Simulation summary

cubic silicon carbide (SiC) in No. 216, substitutional V on the Si site at a perfect screw dislocation, Burgers vector 1/2⟨110⟩, line along ⟨110⟩, core structure: glide set, reconstructed with a double period, one defect per 12.3 Å of line
functional: r2SCAN
remark: this method missed its lab check in Si
segregation energy to the dislocation with E_F at VBM + 0.28 eV, sign chosen so that positive means attraction: 0.85 eV
segregation energy to the dislocation with E_F at VBM + 1.72 eV, sign chosen so that positive means attraction: 1.26 eV